Simulation summary

## B2 CsCl
r²SCAN results
vL (polycrystal): 2.902 km/s
polycrystalline shear wave velocity: 1.677 km/s
Debye characteristic temperature from elastic data: 168.8 K
expt.: longitudinal speed of sound = 2.839 km/s (CsCl structure, polycrystal, derived from elastic constants and density, VRH average), transverse speed of sound = 1.585 km/s (CsCl structure, polycrystal, derived from elastic constants and density, VRH average), Debye temperature = 175 K (from measurements near half the Debye temperature)

## In2Al5AsSb3P3 (Cm, no. 8)
PET-MAD-S 1.6 (machine-learned potential) results
vL (polycrystal): 5.006 km/s
polycrystalline shear wave velocity: 2.808 km/s
Debye characteristic temperature from elastic data: 315.2 K

## L12 FeNi3 (Pm-3m)
PBEsol results
vL (polycrystal): 6.390 km/s
polycrystalline shear wave velocity: 3.478 km/s
Debye characteristic temperature from elastic data: 525.5 K
expt.: FeNi3 (phase not stated): Debye temperature = 400 K (calorimetric, approximate value, specific heat)

## rocksalt ScN
r²SCAN results
vL (polycrystal): 10.10 km/s
polycrystalline shear wave velocity: 6.263 km/s
Debye characteristic temperature from elastic data: 911.5 K
expt.: Debye temperature = 721 K

## Al4P3N (P-43m, no. 215)
PET-OMat-S (machine-learned potential) results
vL (polycrystal): 8.260 km/s
polycrystalline shear wave velocity: 4.656 km/s
Debye characteristic temperature from elastic data: 591.3 K

## 3C-SiC (F-43m)
PET-OMat-S (machine-learned potential) results
vL (polycrystal): 12.01 km/s
polycrystalline shear wave velocity: 7.640 km/s
Debye characteristic temperature from elastic data: 1143 K
expt.: longitudinal speed of sound = 11.2 km/s (cubic), Debye temperature = 1200 K (3C, quoted as acoustic-phonon Debye temperature, approximate); SiC (phase not stated): transverse speed of sound = 7.27 km/s (approximate)

## Sr3CdF8 (Pm-3m)
PBEsol results
vL (polycrystal): 5.069 km/s
polycrystalline shear wave velocity: 2.566 km/s
Debye characteristic temperature from elastic data: 345.5 K

## galena (PbS) (Fm-3m)
PBEsol results
vL (polycrystal): 3.670 km/s
polycrystalline shear wave velocity: 2.043 km/s
Debye characteristic temperature from elastic data: 229.5 K
expt.: longitudinal speed of sound = 4080 m/s, or 4.08 km/s (cubic, 298 K), transverse speed of sound = 1840 m/s, or 1.84 km/s (cubic, 298 K), Debye temperature = 228 K

## Mg2CdC3N6 (C2/m)
PBEsol results
vL (polycrystal): 6.403 km/s
polycrystalline shear wave velocity: 2.875 km/s
Debye characteristic temperature from elastic data: 427.1 K

## InGaAl2AsSb3 (Pm, no. 6)
PBEsol results
vL (polycrystal): 4.243 km/s
polycrystalline shear wave velocity: 2.340 km/s
Debye characteristic temperature from elastic data: 253.8 K

## MgZn3Se4 (P-43m)
PBEsol results
vL (polycrystal): 4.397 km/s
polycrystalline shear wave velocity: 2.235 km/s
Debye characteristic temperature from elastic data: 261.0 K

## InGa2Al2As4P (Cm, no. 8)
MACE-MPA-0 (machine-learned potential) results
vL (polycrystal): 5.070 km/s
polycrystalline shear wave velocity: 2.707 km/s
Debye characteristic temperature from elastic data: 312.1 K